We ran r2SCAN on HSE06 geometries on N on O's site next to Nb on Hf's site in monoclinic HfO2 [P21/c] (charge -1, spin 1/2, on the O site with 4 Hf at a mean 2.20 Å, about C1 symmetry, nucleus: O with 2 Hf at 2.01 to 2.14 Å and 1 Nb at 2.05 Å, 2.05 Å from the atom with the most spin) and found that its spin density integrated over the atom's Voronoi cell is 0.037 electrons.